Calculations on ClF3 adsorbed on bare β-Si3N4(0001) (coverage 0.67 per nm², reacted: split into Cl (on N) and 3 × F (on Si), 3 Cl-F bonds opened) with r2SCAN+rVV10 (remark: the surface is metastable, as it has a lower form) yield a ΔE_c,nl on adsorption (nonlocal dispersion term) of -0.28 eV.